We ran DD-PBE0 on HSE06 geometries on platinum replacing silicon (Pt(Si)) in 4H-silicon carbide (4H polytype, charge -2, spin 1, on the hexagonal site of Si, about C3v symmetry, nucleus: Si with 4 C at 1.80 to 1.90 Å, 3.1 Å from the atom with the most spin, mean of 3 alike) (remark: the ground state is unsure; the isotropic part lacks core polarization) and found that its Fermi-contact hyperfine coupling a for silicon-29 is -11.3 MHz and its anisotropic HF interaction constant b for ²⁹Si (defined by A∥ = a + 2b) is -0.64 MHz.